According to r²SCAN, the (101) facet of tetragonal ZrNi₂Si₂ (zirconium nickel silicide) (space group I4/mmm) (top layer Zr, then Ni) has a workfunction of 3.23 eV.
At the HSE06 level, the (110) facet of tetragonal Rb₂SnTe₅ (rubidium tin telluride) (space group I4/mcm) (top layer half a plane of Rb, then Te, from the bulk band edges) shows an E_vac − E_CBM of 2.32 eV.
At the r2SCAN with HSE06 band edges level, interstitial H in NaCuZrS3 (space group Cmcm) shows a N_unpaired (q = +1) of 0.00, a N_unpaired (q = 0) of 1 and a N_unpaired (q = -1) of 0.00.
According to HSE06, Ta_W-P_Se in 2H-tungsten diselenide (space group P6₃/mmc) has a spin magnetic moment in the 0 charge state of 0 μ_B, a spin magnetic moment in the -1 charge state of 1 μ_B and a spin magnetic moment in the -2 charge state of 0 μ_B.